adsorbate-free α-Al2O3(0001), ordered monolayer of the thiol C6H6S (R-SH → RS* + H*, R = phenyl, H* on a surface anion), packing density 3.41 molecules/nm², 2 per supercell by r2SCAN+rVV10 on rev-vdW-DF2 geometries (remark: this kind of calculation missed its lab check; such changes were mostly too negative) => change in work function on coating (the step in the vacuum level, with no band bending) 0.06 eV
bare Ag(111), ordered monolayer of the phosphonic acid C12H27O3P (R-PO(OH)2 → RPO3H* + ½ H2, R = dodecyl), 3.97 molecules per nm², 2 per cell by rev-vdW-DF2 (remark: this kind of calculation missed its lab check; such changes were mostly too negative) => change in work function on coating -0.60 eV
bare Cu(100), ordered monolayer of the carboxylic acid C12H24O2 (R-COOH → RCOO* + ½ H2, R = undecyl), 3.94 molecules per nm², 1 per cell by r2SCAN+rVV10 on rev-vdW-DF2 geometries (remark: this kind of calculation missed its lab check; such changes were mostly too negative) => change in work function on coating -0.89 eV
adsorbate-free Au(111) surface, ordered monolayer of the phosphonic acid C12H27O3P (R-PO(OH)2 → RPO3H* + ½ H2, R = dodecyl), packing density 4.58 molecules/nm², 1 per supercell by BEEF-vdW on rev-vdW-DF2 geometries (remark: this kind of calculation missed its lab check; such changes were mostly too negative; without the herringbone reconstruction) => change in work function on coating -0.92 eV
clean TiO2 anatase (101), ordered monolayer of the alcohol C4H10O (R-OH → RO* + H*, R = butyl, H* on a surface anion), packing density 3.45 molecules/nm², 2 per supercell by r2SCAN+rVV10 on rev-vdW-DF2 geometries (remark: this kind of calculation missed its lab check; such changes were mostly too negative; protons moved, so the layer isn't quite the equation's product) => change in work function on coating (the step in the vacuum level, with no band bending) -1.75 eV
adsorbate-free Ru(0001) surface, ordered monolayer of the phosphonic acid C10H6F17O3P (R-PO(OH)2 → RPO3* + H2, R = 1H,1H,2H,2H-perfluorodecyl), packing density 2.65 molecules/nm², 1 per supercell by r2SCAN+rVV10 on rev-vdW-DF2 geometries (remark: this kind of calculation missed its lab check; such changes were mostly too negative) => change in work function on coating 0.76 eV
clean monoclinic HfO2(-111), ordered monolayer of the amine C10H6F17N (R-NH2 → RNH2*, R = 1H,1H,2H,2H-perfluorodecyl), packing density 2.29 molecules/nm², 1 per supercell by BEEF-vdW on rev-vdW-DF2 geometries (remark: this kind of calculation missed its lab check; such changes were mostly too negative) => change in work function on coating (the step in the vacuum level, with no band bending) -0.63 eV
bare W(110), ordered monolayer of the thiol C12H10S (R-SH → RS* + ½ H2, R = biphenyl-4-yl), 3.54 molecules per nm², 1 per cell by r2SCAN+rVV10 on rev-vdW-DF2 geometries (remark: this kind of calculation missed its lab check; such changes were mostly too negative) => change in work function on coating -1.60 eV
adsorbate-free Co(0001) surface, ordered monolayer of the sulfonic acid C4H10O3S (R-SO3H → RSO3* + ½ H2, R = butyl), packing density 3.17 molecules/nm², 1 per supercell by rev-vdW-DF2 (remark: this kind of calculation missed its lab check; such changes were mostly too negative) => change in work function on coating -2.11 eV
pristine Cu2O(111), ordered monolayer of the thiol C11H24OS (R-SH → RS* + H*, R = 11-hydroxyundecyl, H* on a surface anion), packing density 3.23 molecules/nm², 1 per supercell by rev-vdW-DF2 (remark: this kind of calculation missed its lab check; such changes were mostly too negative; a non-stoichiometric surface may be more stable; includes a rearrangement of the surface) => change in work function on coating (the step in the vacuum level, with no band bending) -1.67 eV
adsorbate-free Mo(110) surface, ordered monolayer of the thiol C11H24S (R-SH → RS* + ½ H2, R = undecyl), packing density 4.09 molecules/nm², 2 per supercell by rev-vdW-DF2 (remark: this kind of calculation missed its lab check; such changes were mostly too negative) => change in work function on coating -1.85 eV
pristine TiN(100), ordered monolayer of the amine C6H7N (R-NH2 → RNH2*, R = phenyl), packing density 4.48 molecules/nm², 2 per supercell by optB88-vdW on rev-vdW-DF2 geometries (remark: this kind of calculation missed its lab check; such changes were mostly too negative; noisy by about 0.05 eV) => change in work function on coating -0.98 eV